amorphous SiO2 with 4.1 OH per 100 Å² of surface, reaction [C4H12NSi]* + Mo(cht)(CO)3 → [C4H12NSi]Mo(cht)(CO)2* + CO (Mo(cht)(CO)3 = tricarbonyl(cycloheptatriene)molybdenum) at a full inhibitor layer of bis(dimethylamino)dimethylsilane (bound by SiMe2(NMe2)2 + H* → SiC4H12N* + C2H7N; 2.1 per nm²), 1.45 nm² surface unit cell
functional: HSE06-D3(BJ)//r²SCAN+rVV10
remark: not checked against measurements; one patch of a glass that a learned potential made; the reference layer relaxed to a lower form; the slab has a lower form
ΔE, separated reactants → adsorbed products: 0.59 eV
overall energy change of reaction from isolated reactants to isolated products: 0.71 eV